Calculated properties

## WSi2 [I4/mmm], Si vacancy
PBEsol results
remark: the same calculation in r2SCAN missed its lab check on diffusion in compounds; may not be converged with the cell's size
defect formation energy (effective), E_f^eff, for the on-stoichiometry crystal at 300 °C: 2.00 eV